Simulation summary

gas-phase abstraction Ni(tmeda)Cl2 + CH3 → Ni(tmeda)Cl + CH3Cl, tmeda: tetramethylethylenediamine by ωB97M-V//ωB97X-D3(BJ) (remark: this method missed its lab check on activation energies; spin-contaminated; a far lower saddle may exist) → ΔH‡(298 K) relative to separated reactants on the doublet surface 66.8 kJ/mol
a Si dangling bond (backed by two Si and one O) near the interface of HfO2/SiO2 on Si(001), 0.5 Å into the Si from interface 4, the lower (001) face of Si against SiO2, total charge 0, reaction: Si-H + H2S → Si-SH + H2 by HISS + transition-state theory with a kT/h prefactor (remark: one path at one site in one model; the products have a lower arrangement; not checked against measurements) → log10 of the ZPE-corrected reverse rate constant in s⁻¹ at 125 °C -1.5, log10 of the ZPE-corrected reverse rate constant in s⁻¹ at 400 °C 4.6
amorphous phase of In-Ga-Zn-O with 4:1:1 cation stoichiometry, O atom (neighbours In at 2.09 Å (which has 5 O), In at 2.18 Å (5 O), In at 2.27 Å (5 O), In at 2.41 Å (5 O); 2.61 Å from the defect) at an O vacancy (charge 0; the missing O was bonded to 2 In and 1 Ga; nearest metals In at 1.6 Å, In at 1.8 Å, Ga at 2.8 Å, In at 3.2 Å and In at 3.9 Å) by LAK with a full core hole on r2SCAN geometries (remark: such values missed their lab check; a learned potential made the glass; includes a lasting rearrangement of the glass) → ΔE$_{onset}$ (O K-edge XAS, relative to the same atom without the defect) -0.17 eV, change in oxygen K-edge X-ray absorption centroid energy from that of the same atom without the defect -0.29 eV
clean W(110) surface, reaction SiMe3(NHSiMe3) → C6H18NSi2* + H* (by C-H scission; SiMe3(NHSiMe3) = hexamethyldisilazane), simulation cell cross-section 1.13 nm² by optB88-vdW//r2SCAN+rVV10 (remark: r2SCAN+rVV10 missed its lab check on barriers) → activation barrier relative to the adsorbed state 0.38 eV, E$_{TS}$ relative to the separated reactants -0.39 eV